r2SCAN+rVV10 predicts that amorphous HfO2 with an initial OH coverage of 6.7 nm⁻², after substitution of 5.0 OH/nm² by Br (1.20 nm² cell) (remark: a rebuilt layer, which a real surface needn't reach; one patch of a glass that a learned potential made) has a mean Bader charge (added Br bonded to 2 Hf) of -0.65 e and a mean Br-Hf bond length (added Br bonded to 2 Hf) of 2.824 Å. r2SCAN+rVV10 predicts that HF-covered Si(111):H (one H atop each top-layer Si atom, 1.7 adsorbed HF per nm²) (1.15 nm² cell) (remark: a rebuilt layer, which a real surface needn't reach) has a mean Bader charge (added F bonded to 1 Si) of -0.87 e and a mean F-Si bond length (added F bonded to 1 Si) of 1.593 Å. r2SCAN+rVV10 predicts that Si0.5Ge0.5(100), with OH on each dimer's Si and H on its Ge, on alternate sides of the row, after replacing 2.4 OH per nm² by Cl (1.23 nm² cell) (remark: one random arrangement of the alloy) has a mean Bader charge (added Cl bonded to 1 Si) of -0.78 e and a mean Cl-Si bond length (added Cl bonded to 1 Si) of 2.079 Å. r2SCAN+rVV10 predicts that β-phase Si3N4(0001) with 6.0 nm⁻² OH and 6.0 nm⁻² NH, with 0.7 nm⁻² OH exchanged for Cl (1.50 nm² cell) (remark: the starting surface has a lower form) has a mean Bader charge (added Cl bonded to 1 Si) of -0.79 e and a mean Cl-Si bond length (added Cl bonded to 1 Si) of 2.074 Å. r2SCAN+rVV10 predicts that restructured pre-fluorinated rutile TiO2(110) carrying terminal and bridge-bonded F, following adsorption of 5.2 HF molecules per nm² (1.15 nm² cell) (remark: a rebuilt layer, which a real surface needn't reach; sensitive to the slab's thickness) has a mean Bader charge (added F bonded to 1 Ti) of -0.61 e and a mean F-Ti bond length (added F bonded to 1 Ti) of 1.769 Å. r2SCAN+rVV10 predicts that originally adsorbate-free amorphous Al2O3 following an uptake of 7.2 HF per nm² (1.11 nm² cell) (remark: a rebuilt layer, which a real surface needn't reach; one patch of a glass that a learned potential made) has a mean Bader charge (added H bonded to 1 O) of 0.63 e and a mean H-O bond length (added H bonded to 1 O) of 0.972 Å. r2SCAN+rVV10 predicts that initially clean AlN(10-10) after adsorption of 8.6 Cl atoms per nm² (0.93 nm² cell) (remark: a rebuilt layer, which a real surface needn't reach) has a mean Bader charge (added Cl bonded to 1 Al) of -0.81 e and a mean Cl-Al bond length (added Cl bonded to 1 Al) of 2.115 Å. r2SCAN+rVV10 predicts that initially bare ZrO2(-111) (monoclinic phase), 6.8 O/nm² exchanged, 2 Cl in for every O out (1.33 nm² cell) (remark: a rebuilt layer, which a real surface needn't reach) has a mean Bader charge (added Cl bonded to 2 Zr) of -0.66 e and a mean Cl-Zr bond length (added Cl bonded to 2 Zr) of 2.593 Å.